{"compound": "gittinsite (CaZrSi2O7)", "system": "conduction electrons", "method": "HSE06 + spin-orbit coupling", "Seebeck coefficient at 300 K (doping 1e+18 per cm³) [μV/K]": -662, "Seebeck coefficient at 300 K (doping 1e+19 per cm³) [μV/K]": -464, "Seebeck coefficient at 300 K (doping 1e+20 per cm³) [μV/K]": -272, "Seebeck coefficient at 300 K (doping 1e+21 per cm³) [μV/K]": -109}
{"compound": "CuAlCr4Te8", "space_group": "#216", "method": "r2SCAN+rVV10", "remark": "may be too low, without LO-TO splitting", "highest phonon frequency [cm-1]": 306}
{"compound": "YIn(BO3)2", "space_group": "#148", "method": "r²SCAN", "rms displacement along one axis at 0 K (Y) [Å]": 0.037, "rms displacement along one axis at 0 K (In) [Å]": 0.033, "rms displacement along one axis at 0 K (B) [Å]": 0.052, "rms displacement along one axis at 0 K (O) [Å]": 0.057}
{"compound": "La2YScS6", "space_group": "#14", "method": "r²SCAN", "mean longitudinal polar phonon [meV]": 37}
{"compound": "Na2AuSb", "space_group": "#63", "system": "conduction electrons", "method": "r2SCAN + spin-orbit coupling", "remark": "The undoped crystal's own electrons and holes change the coefficient by 10 μV/K or more up to 10¹⁸ per cm³ at 600 K and up to 10¹⁹ at 900 K, and the second set's often at heavier doping and lower temperature too. Those values hang on the gap, and on giving electrons and holes the same relaxation time. r2SCAN usually makes a gap too narrow. HSE06 gives these bands a gap of 0.53 eV", "Seebeck coefficient at 900 K (doping 1e+18 per cm³) [μV/K]": -74, "Seebeck coefficient at 900 K (doping 1e+19 per cm³) [μV/K]": -198, "Seebeck coefficient at 900 K (doping 1e+20 per cm³) [μV/K]": -185, "Seebeck coefficient at 900 K (doping 1e+21 per cm³) [μV/K]": -71}
{"compound": "sodium trichloride (NaCl3)", "space_group": "#62", "system": "conduction electrons", "method": "HSE06 + spin-orbit coupling", "Seebeck coefficient at 300 K (doping 1e+18 per cm³) [μV/K]": -723, "Seebeck coefficient at 300 K (doping 1e+19 per cm³) [μV/K]": -524, "Seebeck coefficient at 300 K (doping 1e+20 per cm³) [μV/K]": -329, "Seebeck coefficient at 300 K (doping 1e+21 per cm³) [μV/K]": -147}
{"compound": "BiAlO3", "space_group": "#54", "system": "at 300 kelvin", "method": "r²SCAN", "frequency below which heat is carried (50%) [cm-1]": 51, "frequency below which heat is carried (90%) [cm-1]": 314}
{"compound": "orthorhombic erbium cobaltate", "system": "at 600 kelvin", "method": "r2SCAN+U", "lattice thermal conductivity within one 100 nm grain (a) [W/(m K)]": 4.0, "lattice thermal conductivity within one 100 nm grain (b) [W/(m K)]": 3.8, "lattice thermal conductivity within one 100 nm grain (c) [W/(m K)]": 3.5}
{"compound": "ε-indium(II) selenide", "method": "r2SCAN+rVV10", "rms displacement along one axis at 298 K (In) [Å]": 0.125, "rms displacement along one axis at 298 K (Se) [Å]": 0.119}
{"compound": "AsSe2", "space_group": "C2", "method": "r2SCAN and r2SCAN+rVV10", "largest Pockels coefficient [pm/V]": 20.4, "largest n3r [pm/V]": 715, "largest n3r over the permittivity along the field [pm/V]": 39.8}
{"compound": "AgInSnS4", "space_group": "#74", "system": "positive charge carriers (holes)", "method": "r2SCAN + spin-orbit coupling", "remark": "The undoped crystal's own electrons and holes change the coefficient by 10 μV/K or more up to 10¹⁹ per cm³ at 900 K, and the second set's often at heavier doping and lower temperature too. Those values hang on the gap, and on giving electrons and holes the same relaxation time. r2SCAN usually makes a gap too narrow. HSE06 gives these bands a gap of 1.45 eV", "highest power factor over relaxation time (300 K) [×10¹⁰ W/(m K² s)]": 37, "highest power factor over relaxation time (600 K) [×10¹⁰ W/(m K² s)]": 55, "highest power factor over relaxation time (900 K) [×10¹⁰ W/(m K² s)]": 68}
{"compound": "SbAs3Se6", "space_group": "#11", "system": "conduction electrons", "method": "r2SCAN + spin-orbit coupling", "remark": "The undoped crystal's own electrons and holes change the coefficient by 10 μV/K or more up to 10¹⁸ per cm³ at 600 K and up to 10¹⁹ at 900 K, and the second set's often at heavier doping and lower temperature too. Those values hang on the gap, and on giving electrons and holes the same relaxation time. r2SCAN usually makes a gap too narrow. HSE06 gives these bands a gap of 0.91 eV", "Seebeck coefficient at 900 K (doping 1e+18 per cm³) [μV/K]": -252, "Seebeck coefficient at 900 K (doping 1e+19 per cm³) [μV/K]": -327, "Seebeck coefficient at 900 K (doping 1e+20 per cm³) [μV/K]": -168, "Seebeck coefficient at 900 K (doping 1e+21 per cm³) [μV/K]": -60}
{"compound": "SrZnO2", "space_group": "R-3m", "system": "at 300 K", "method": "r²SCAN", "median free path (heat carriers) [nm]": 48, "median speed (heat carriers) [km/s]": 2.6, "median lifetime (heat carriers) [ps]": 16}
{"compound": "Pd3Pb2S2", "space_group": "#166", "method": "r2SCAN + spin-orbit coupling", "remark": "The undoped crystal's own electrons and holes change the coefficient by 10 μV/K or more up to 10²¹ per cm³ at 300 K, up to 10²¹ at 600 K and up to 10²¹ at 900 K, and the second set's often at heavier doping and lower temperature too. Those values, of which some even have their sign reversed, hang on the overlap, and on giving electrons and holes the same relaxation time. r2SCAN can close a real gap", "undoped conductivity over relaxation time (a, 300 K) [×10¹⁸ per Ω m s]": 52, "undoped conductivity over relaxation time (a, 600 K) [×10¹⁸ per Ω m s]": 71, "undoped conductivity over relaxation time (a, 900 K) [×10¹⁸ per Ω m s]": 89, "undoped conductivity over relaxation time (c, 300 K) [×10¹⁸ per Ω m s]": 79, "undoped conductivity over relaxation time (c, 600 K) [×10¹⁸ per Ω m s]": 89, "undoped conductivity over relaxation time (c, 900 K) [×10¹⁸ per Ω m s]": 100}
{"compound": "Mg2Cr3TiS8", "space_group": "#166", "method": "r²SCAN", "mean on site force constant (Mg) [N/m]": 112, "mean on site force constant (Cr) [N/m]": 180, "mean on site force constant (Ti) [N/m]": 147, "mean on site force constant (S) [N/m]": 141}
{"compound": "thallium pyrovanadate (Tl4V2O7)", "space_group": "#164", "system": "positive charge carriers (holes)", "method": "r2SCAN + spin-orbit coupling", "Seebeck coefficient at 300 K (doping 1e+18 per cm³) [μV/K]": 448, "Seebeck coefficient at 300 K (doping 1e+19 per cm³) [μV/K]": 255, "Seebeck coefficient at 300 K (doping 1e+20 per cm³) [μV/K]": 98, "Seebeck coefficient at 300 K (doping 1e+21 per cm³) [μV/K]": 74}
{"compound": "Ag2Cr2SbS6", "space_group": "C2/m", "system": "at 300 K", "method": "r²SCAN", "median free path (heat carriers) [nm]": 26, "median speed (heat carriers) [km/s]": 2.7, "median lifetime (heat carriers) [ps]": 10}
{"compound": "Zn4P6ON12", "space_group": "#217", "method": "r²SCAN", "remark": "signs depend on the cell's orientation", "second-harmonic coefficient (d14) [pm/V]": 2.93}
{"compound": "tellurium(VI) oxide (TeO3)", "space_group": "#182", "system": "at 600 kelvin", "method": "r²SCAN", "lattice thermal conductivity [W/(m K)]": 20, "isotopically pure lattice thermal conductivity [W/(m K)]": 20, "lattice thermal conductivity in 100 nm grains [W/(m K)]": 12, "lattice thermal diffusivity [mm²/s]": 5.7, "isochoric heat capacity [MJ/(m³ K)]": 3.43, "heat capacity weighted anharmonic linewidth percent of frequency": 1.6}
{"compound": "CsMnCl3·2H2O", "space_group": "#54", "method": "r2SCAN+U", "vibrational free energy (50 K) [meV/atom]": 135, "vibrational free energy (100 K) [meV/atom]": 131, "vibrational free energy (200 K) [meV/atom]": 115, "vibrational free energy (298 K) [meV/atom]": 92, "vibrational free energy (600 K) [meV/atom]": -11, "vibrational free energy (1000 K) [meV/atom]": -196}
{"compound": "potassium hexafluororhodate(IV) (K2RhF6)", "space_group": "#164", "method": "r²SCAN", "highest phonon frequency [cm-1]": 638, "highest longitudinal phonon frequency at gamma [cm-1]": 636, "mean phonon frequency [cm-1]": 240, "Debye temperature of the mean phonon frequency [K]": 461, "widest phonon gap [cm-1]": 98, "zero point energy [meV/atom]": 44.6}
{"compound": "Y3GaS6", "space_group": "Cmc21", "system": "at 300 K", "method": "r²SCAN", "lattice thermal conductivity within one 100 nm grain (a) [W/(m K)]": 2.3, "lattice thermal conductivity within one 100 nm grain (b) [W/(m K)]": 1.8, "lattice thermal conductivity within one 100 nm grain (c) [W/(m K)]": 2.4}
{"compound": "MnSn2S3", "space_group": "#62", "method": "r2SCAN+rVV10", "remark": "without LO-TO splitting", "highest zone-center phonon frequency [cm⁻¹]": 318}
{"compound": "BaAs2O6", "space_group": "#15", "system": "positive charge carriers (holes)", "method": "HSE06 + spin-orbit coupling", "Seebeck coefficient at 600 K (doping 1e+18 per cm³) [μV/K]": 725, "Seebeck coefficient at 600 K (doping 1e+19 per cm³) [μV/K]": 527, "Seebeck coefficient at 600 K (doping 1e+20 per cm³) [μV/K]": 329, "Seebeck coefficient at 600 K (doping 1e+21 per cm³) [μV/K]": 136}